Formula  Case  Functional  Remark  Trap energy above the valence band of 1L WS2, +2/+1 transition [eV]
an S vacancy with added NH near the interface of amorphous HfO2 on monolayer WS2  1.5 Å into the monolayer WS2 from interface 1  r2SCAN+rVV10  one site in one model; one charge is only metastable; the passivant doesn't stay bonded at the defect; includes a wider rearrangement of the stack; the same calculation in HSE06 missed its lab check  -0.38